Formula; Symmetry; Case; Method; Remark; Energy of formation [eV]
tetragonal Al4AuPt3La2; P-4m2; neutral Pt monovacancy (VPt) (5-fold site), 40-atom cell, chemical potentials of the pure elements; r2SCAN+SOC; doubtful: it includes the strain energy of another functional's geometry; 3.33